| crystal | symmetry | system | theory | remark | result |
|---|---|---|---|---|---|
| hexagonal InGaO3 | - | under biaxial strain of -2% in the (0001) plane | PBE | - | hole effective mass m_h* harmonically averaged over directions 1.710 m0 |
| corundum-type In2O3 | R-3c | +1.2% biaxial strain in the (0001) plane | PBEsol | - | hole effective mass m_h* harmonically averaged over directions 2.785 m0; E(ε) − E(0) 3.698 meV per atom; avg. in-plane stress (+ = tension) 3.692 GPa |
| LuAl3O6 | R3 | - | r²SCAN | - | hole effective mass m_h* harmonically averaged over directions 2.449 m0 |
| luzonite Ga0.75Al0.25As | - | under biaxial strain of -1.2% in the (001) plane | r²SCAN | - | hole effective mass m_h* harmonically averaged over directions 0.164 m0; E(ε) − E(0) 2.622 meV per atom; avg. in-plane stress (+ = tension) -1.545 GPa |
| Ca2AuN | Fm-3m | at 10 GPa | WC | doubtful: the gap is so narrow that the bands may be inverted | hole effective mass m_h* harmonically averaged over directions 0.219 m0 |
| ordered MoSe0.75Te1.25 | Pm | under biaxial strain of -1% in the (001) plane | PBE+D2 | - | hole effective mass m_h* harmonically averaged over directions 1.498 m0 |
| Pb3Zr2SnO9 | Cm | - | SCAN | doubtful | hole effective mass m_h* harmonically averaged over directions 0.984 m0 |
| Mg2Pd3O8 | P63mc | +3.38% shear, axes [1-100] and [0001] | PBEsol | doubtful: the k-points may have missed a band edge, or a crossing of bands | hole effective mass m_h* harmonically averaged over directions 4.357 m0 |
| β-Li2TiO3 | C2/c | +2% equibiaxial strain in (100), other strain components zero | PBEsol | doubtful | hole effective mass m_h* harmonically averaged over directions 1.221 m0 |
| cubic SrHfO3 | - | at a pressure of 2 GPa | WC | doubtful | hole effective mass m_h* harmonically averaged over directions 1.279 m0 |
| SnZrO3 | Pm-3m | - | SCAN | - | hole effective mass m_h* harmonically averaged over directions 0.417 m0; modulus of rigidity (Hill average) 79.83 GPa; E_Hill 207.4 GPa; C11 331.0 GPa; C12 92.65 GPa |
| ordered NaBr0.75Cl0.25 | Pm-3m | under biaxial strain of -1% in the (001) plane | r²SCAN | - | hole effective mass m_h* harmonically averaged over directions 1.070 m0; E(ε) − E(0) 1.135 meV per atom; avg. in-plane stress (+ = tension) -0.646 GPa |
| Sr2HfTiO6 | Amm2 | +3% shear strain between [001] and [100] | mBJ | doubtful | hole effective mass m_h* harmonically averaged over directions 1.605 m0 |
| ordered SnS0.5Se1.5 | P-3m1 | under biaxial strain of -0.5% in the (0001) plane | PBE+D3 | - | hole effective mass m_h* harmonically averaged over directions 0.604 m0; E(ε) − E(0) 0.469 meV per atom; avg. in-plane stress (+ = tension) -0.582 GPa |
| BaPbTi2O6 | Pmm2 | -1.5% biaxial strain in the (001) plane | PBEsol | doubtful | hole effective mass m_h* harmonically averaged over directions 0.852 m0 |
| SiO2 | C2/c | under biaxial strain of +1.6% in the (010) plane | AM05 | doubtful | hole effective mass m_h* harmonically averaged over directions 1.832 m0 |